compound	space group	system	theory	remark	result
Lu3ZrP4	Pm-3m	-	r2SCAN	-	mass density 7.615 g/cc; mean NN distance 2.722 Å; cell parameter a 5.444 Å; average P-site bond length (6 nearest neighbors) 2.722 Å
HgCdMgSe3	P3m1	-	PET-OMat-S (machine-learned potential)	-	bulk modulus B0 44 GPa
ordered LiAlSe1.5Te0.5	C2	-	PBE	-	formation energy from the elements -0.99 eV per atom
KCuH3	Pm-3m	-	PBEsol	-	formation energy from the elements -0.01 eV per atom
AlGa5P6	Cm	+2% biaxial strain in the (100) plane, other dimensions held	GFN1-xTB (tight binding)	-	energy difference ΔE with respect to the unstrained lattice 9.009 meV atom⁻¹; average in-plane normal stress (+ tensile, − compressive) 3.085 GPa
Na2PbCuBr6	Fm-3m	-	PBEsol	-	volume 30.9 A^3/atom
NbZr2HfO8	P-4m2	(001) in-plane biaxial strain of -0.75%	PBE	doubtful: the average over energy may be far from the value at the Fermi level itself, and can even change the other way	density of states within about 0.4 eV of the Fermi energy 0.259 states/eV per atom
AlScYN3	P3m1	-	PBE	doubtful: it includes the strain energy of another functional's geometry	formation energy from the elements -1.47 eV per atom
InGaAlAs3	P3m1	-	AM05	-	volume 24.9 A^3/atom
TaTi	Cmmm	-2.4% strain along the [100] axis, no transverse cell relaxation	PBEsol	without LO-TO splitting	maximum zone-center phonon frequency (no LO-TO splitting) 169 cm⁻¹
BaPCl	Cc	(001) in-plane biaxial strain of -3%	PET-OMAD-S (machine-learned potential)	-	energy difference ΔE with respect to the unstrained lattice 7.703 meV atom⁻¹; average in-plane normal stress (+ tensile, − compressive) -1.399 GPa
ordered Cd0.5Zn0.5O	P3m1	(0001) in-plane biaxial strain of -1.5%	PBE	-	perpendicular strain ε⊥ along the (0001) normal 1.226 %